Calculated properties

* silicon (Si) [Fd-3m], substitutional Ir on the Si site at the 90° Shockley partial dislocation, Burgers vector 1/6⟨112⟩, line along ⟨110⟩, glide plane (111), core structure: glide set, with the double-period reconstruction, one defect per 15.4 Å of line: r²SCAN distance between Ir and its closest neighboring atom at the core, charge -1 2.25 Å, Löwdin atomic charge of Ir at the dislocation core (defect charge state -1) 0.25 e, core-centre distance of the minimum-energy site, charge -1 0.1 Å, excess Voronoi volume, in the undecorated dislocation core, of the lowest-energy site for defect charge -1 2.3 %
* Mo [Im-3m], Ru-F pair (Ru on Mo's site and F off-centre on a vacant Mo site), 108-site supercell, 3.45 Å apart, on lattice sites 2.73 Å apart, sharing no host neighbours, F beside 5 Mo: r²SCAN nearest F–Mo separation 2.18 Å, off-center displacement of F 1.05 Å
* WF$_{6}$(tetrahydrofuran) → WF$_{5}$(tetrahydrofuran) + F• (gas phase), thf: tetrahydrofuran: B2GP-PLYP-D3(BJ)//ωB97X-D3(BJ) (remark: not checked against measurements) bond dissociation energy (BDE) at 0 K 3.74 eV
* gallium nitride (GaN), F$_{\mathrm{i}}$–Mn$_{\mathrm{Ga}}$ pair, charge +1, spin 1, about Cs symmetry, nucleus: Ga with 4 N at 1.92 to 1.97 Å, 3.22 Å from the atom with the most spin, mean of 2 alike: r2SCAN on HSE06 geometries (remark: may be spin-contaminated) ⁶⁹Ga nuclear quadrupole coupling eQV_zz/h 15.5 MHz, Voronoi spin population of the atom 0.006 electrons
* the aqueous cleavage of the Ta-O bond of TaO(OH)2-OTaO(OH)2 (a cluster model of Ta2O5) by HF2⁻, 2 further explicit waters, etchant at 1 mol/L, a path on which the metal first binds the new group: ωB97M-V/SMD//B3LYP-D4 (remark: this method missed its lab check; the metal has fewer neighbors than in many solids, so may react far more easily than its film; the metal may hold too few waters; ωB97M-V's barriers on metals are below measured ones; forms with a further bridge, which can be much lower, were left out) Gibbs free energy barrier at 25 °C (largest rise from the reactants or any preceding minimum) 69.9 kJ/mol, per-bond log10 TST rate (rate in s⁻¹) for 1 M etchant at T = 25 °C 0.5
* reactant complex of the gas-phase reaction Ru(C2H5)Cp(CO)2 + C6H5OH → Ru(OC6H5)Cp(CO)2 + C2H6, singlet; second reactant: a molecular model of a phenolic hydroxyl; surface modeled: an oxidised carbon mask, or a resist: ωB97X-D3(BJ) entropy minus the summed entropies of the isolated reactants, all at 1 bar and 298 K -173.1 J/(mol K), sum of Hirshfeld atomic charges Σq over the fragment from reactant 1 -0.04 e
* shorted capacitor of polar (Pca21) Hf0.5Zr0.5O2 (001) on Ti-ended TiN(111) and under Pd(111), 8 cation planes thick, ordered alloy, rock-salt TiN and fcc Pd strained to fit the film, abrupt single-domain model, polarization counted from cubic fluorite, polarized toward the top interface, at the interface that the polarization points toward: r2SCAN+rVV10 (remark: not checked against measurements; the top electrode is strained by up to 5.4%; the film reconstructed here) interplanar distance from the film's interfacial cation layer to the nearest electrode plane 2.37 Å, buckling Δz of the first electrode plane 0.06 Å, Q$_{Bader}$/A of the electrode's nearer half -2.67 e/nm², average Bader charge per O atom in the film's outermost O layer -1.24 e, maximum height of the film's O atoms above its outermost cation plane 0.11 Å
* gaseous TeH(OMe), name: hydrido(methoxo)tellurium: binary-encounter-Bethe (BEB) theory on G0W0 levels//ωB97X-D3(BJ) (remark: this method missed its lab check) maximum total EI cross section 10.5 Å²
* Ga-Zn-O in the amorphous phase (Ga:Zn at. ratio 1:5), Ga atom (bonded to 4 O; 3.41 Å from the defect) at an O vacancy (charge 0; the missing O was bonded to 2 Ga and 1 Zn; nearest metals Ga at 1.5 Å, Ga at 1.5 Å, Zn at 2.1 Å, Zn at 3.0 Å and Zn at 3.4 Å): LAK on r2SCAN geometries (remark: such values missed their lab check; a learned potential made the glass; the sign means little, as η is near 1) ⁷¹Ga C_Q -20.8 MHz
* rock-salt lead selenide, Ga$_{\mathrm{Pb}}$ center, each chemical potential set to the energy per atom of the pure element: rev-vdW-DF2 with HSE06 band edges (remark: not checked against measurements) formation energy with the Fermi level at midgap 0.58 eV, favored charge state for the Fermi level at the gap center -1 e
* amorphous InGaZnO_x (In/Ga/Zn molar ratio 1/3/2), In atom (bonded to 6 O; 2.83 Å from the defect) at interstitial H (charge +1; as a hydroxyl; nearest metals Ga at 2.3 Å, Zn at 2.4 Å, Zn at 2.4 Å, Ga at 2.7 Å and Zn at 2.7 Å): r²SCAN (remark: not checked against measurements; a learned potential made the glass; without the cell's charged background, about 0.2 eV higher per unit of positive charge; with the core hole its sign may differ) initial-state In 1s binding energy relative to the average for indium in the defect-free film -0.38 eV, initial-state contribution to the In 1s binding energy shift, referenced to the same atom with no defect present 0.03 eV
* In-Zn-O in the amorphous phase (In:Zn at. ratio 1:3), In atom (bonded to 6 O; to 4 O without the defect; 2.59 Å from the defect) at interstitial H (charge +1; as a hydroxyl; nearest metals Zn at 2.3 Å, Zn at 2.5 Å, In at 2.6 Å, In at 2.9 Å and Zn at 2.9 Å): r²SCAN (remark: not checked against measurements; a learned potential made the glass; includes a lasting rearrangement of the glass; without the cell's charged background, about 0.2 eV higher per unit of positive charge; with the core hole its sign may differ) initial-state In 1s binding energy relative to the average for indium in the defect-free film -0.38 eV, initial-state contribution to the In 1s binding energy shift, referenced to the same atom with no defect present -0.40 eV